At the r2SCAN with HSE06 band edges level, the YAu/AlN(0001) interface (remark: this method failed its lab check) shows a Schottky barrier Φ_n of 2.74 eV and a Schottky barrier Φ_p of 2.87 eV.

At the r2SCAN+rVV10 with HSE06 band edges level, the TaN(101̄0) (P6̄m2)/monoclinic Ga₂O₃(100) interface (remark: this method failed a lab check: a barrier's change between two metals on one substrate) shows a Schottky barrier Φ_n of 0.71 eV and a Schottky barrier Φ_p of 3.46 eV.